First-principles data

Compound, System, Functional, Remark, Result
interstitial oxygen near the interface between HfO2 and Si(001), "0.5 Å into the amorphous HfO2 from interface 1, the upper (001) face of Si against HfO2, bonded to 1 Hf + 2 Si at charge 0, bonded to 1 Hf + 1 Si at charge -2", r2SCAN meta-GGA, one site in one model; one charge is only metastable; includes a wider rearrangement of the stack; the defect moves or rebonds away from this site; not converged with the cell's size; the same calculation in HSE06 missed its lab check, transition level above valence band of Si (0/-2) 1.30 eV
Ge–Ge bond oxidation in Ge(GeH3)2(OH)-GeH3 (a germanium cluster model) by H2SO5 in aqueous solution, "extra explicit H2O: 3, etchant: 1 M and preassociated, oxidation: single-step", ωB97M-V/SMD//B3LYP-D4, this method missed its lab check, electronic energy of the reactant complex relative to the separated reactants -58.7 kJ/mol; electronic energy of the product complex relative to the separated reactants -436.2 kJ/mol